Calculated properties

formula & case & method & remark & result \\
\hline
Ru (0001), bare & reaction Ru(EtCp)(dmpd) → C14H19Ru* + H* (by C-H scission; Ru(EtCp)(dmpd) = (2,4-dimethylpentadienyl)(ethylcyclopentadienyl)ruthenium) at a full inhibitor layer of ethanol (bound by EtOH → C2H5O* + ½ H2; 5.7 per nm²), less one molecule per cell,, simulation cell cross-section 1.57 nm² & r2SCAN+rVV10 & not checked against measurements; the inhibitors move aside, over an unknown barrier & transition-state energy (relative to the separated reactants) 0.71 eV; activation barrier (from the adsorbed state) 1.36 eV; shift of the transition-state energy by the inhibitor (inhibited less uninhibited surface, each at its best site) 2.36 eV; reaction energy (from the separated reactants to the adsorbed products) -0.21 eV \\
bare WC(0001), W-terminated & reaction HfCl4 → HfCl3* + Cl* at a full inhibitor layer of aniline (bound by aniline → C6H6N* + ½ H2; 3.4 per nm²), less one molecule per cell,, simulation cell cross-section 0.88 nm² & optB88-vdW//r2SCAN+rVV10 & not checked against measurements; from a constrained structure, not a true saddle; the layer has a lower form & transition-state energy (relative to the separated reactants) -2.13 eV \\